First-principles data

Calculations on the gas-phase dissociative electron attachment e⁻ + HiPr-amd → CH3CHNC(CH3)NHCH(CH3)2 + CH3⁻ (parent molecule: N,N'-diisopropylacetamidine) with PBE0-D3(BJ)//ωB97X-D3(BJ) (remark: not checked against measurements) yield an Eth (thermochemical, 0 K) of 3.07 eV.

With r²SCAN-D4//ωB97X-D3(BJ), we obtain for the gas-phase dissociative electron attachment e⁻ + Mo(dmae) → Mo + dmae⁻ (dmae: 2-dimethylaminoethoxo) (remark: not checked against measurements) an Eth (thermochemical, 0 K) of 1.49 eV.

With ωB97M-V//ωB97X-D3(BJ), we obtain for SH⁻ formation via the gas-phase ion-pair process Al(SH) + e → SH⁻ + Al⁺ + e (remark: not checked against measurements) an Eth (thermochemical, 0 K) of 7.37 eV.

With B2GP-PLYP-D3(BJ)//ωB97X-D3(BJ), we obtain for the gas-phase electron-impact dissociative ionization WCl5(AsH3) + e⁻ → Cl⁺ + WCl4(AsH3) + 2e⁻ (remark: not checked against measurements) an Eth (thermochemical, 0 K) of 15.66 eV.

With r²SCAN-D4//ωB97X-D3(BJ), we obtain for the gas-phase dissociative electron attachment e⁻ + Htriaz → triaz + H⁻ (parent molecule: 1,3-diisopropyltriazene, triaz: the neutral radical of the 1,3-diisopropyltriazenido ligand) (remark: not checked against measurements) an Eth (thermochemical, 0 K) of 2.88 eV.

With CCSD(T)//ωB97X-D3(BJ), we obtain for the O-loss channel forming PBr⁻ in DEA to gaseous POBr (remark: not checked against measurements) an Eth (thermochemical, 0 K) of 5.13 eV.

With ωB97M-V//ωB97X-D3(BJ), we obtain for the gas-phase electron-impact dissociative ionization MoCl2Br2 + e⁻ → Br⁺ + MoCl2Br + 2e⁻ (remark: not checked against measurements) an Eth (thermochemical, 0 K) of 14.34 eV.

Calculations on the gas-phase dissociative electron attachment e⁻ + ZnCl2(SMe2) → ZnCl2⁻ + Me2S with r²SCAN-D4//ωB97X-D3(BJ) (remark: not checked against measurements) yield an Eth (thermochemical, 0 K) of -0.37 eV.

With CCSD(T)//ωB97X-D3(BJ), we obtain for the gas-phase DEA reaction e⁻ + InS → In⁻ + S (remark: not checked against measurements; an atom's spin-orbit lowering may be too small) an Eth (thermochemical, 0 K) of 2.69 eV.

With B2GP-PLYP-D3(BJ)//ωB97X-D3(BJ), we obtain for the reaction MoOClBr(g) + e⁻ → MoClBr⁺(g) + O(g) + 2e⁻ (remark: not checked against measurements) an Eth (thermochemical, 0 K) of 15.32 eV.

With PBE0-D3(BJ)//ωB97X-D3(BJ), we obtain for the gas-phase dissociative electron attachment e⁻ + IrOBr → IrBr⁻ + O (remark: not checked against measurements; a ground state's spin is unsure) an Eth (thermochemical, 0 K) of 3.05 eV.

With CCSD(T)//ωB97X-D3(BJ), we obtain for dissociative electron ionisation of an isolated ZnCl2(AsH3) molecule into ZnCl2⁺, neutral AsH3 and 2 outgoing electrons (remark: not checked against measurements) an Eth (thermochemical, 0 K) of 12.03 eV.